Calculated properties

When Sr4Y4Mn2Fe3Zr3O24 (space group Cc) (pair: Fe Mn) is calculated with a learned potential, the ML-potential energy change for the most favourable interchange of two atoms (ML-relaxed cells, not DFT-relaxed) is -0.13 eV and the ΔE of the lowest-energy other atomic arrangement vs. the reference crystal by machine-learning force field (minimal cells, or any cell if clearly more stable than the reference, MLFF-relaxed and not DFT-relaxed) is -3 meV per atom.
We ran a learned potential on intermetallic LaPtAu (space group #189) (pair: Au Pt) and found that its ML-potential energy change for the most favourable interchange of two atoms (ML-relaxed cells, not DFT-relaxed) is 0.14 eV and its ΔE of the lowest-energy other atomic arrangement vs. the reference crystal by machine-learning force field (minimal cells, or any cell if clearly more stable than the reference, MLFF-relaxed and not DFT-relaxed) is 14 meV per atom.
We ran a learned potential on manganese iron indium oxide (MnFe3In4O12) (space group #187) (pair: Fe Mn) and found that its ML-potential energy change for the most favourable interchange of two atoms (ML-relaxed cells, not DFT-relaxed) is -0.11 eV and its ΔE of the lowest-energy other atomic arrangement vs. the reference crystal by machine-learning force field (minimal cells, or any cell if clearly more stable than the reference, MLFF-relaxed and not DFT-relaxed) is -4 meV per atom.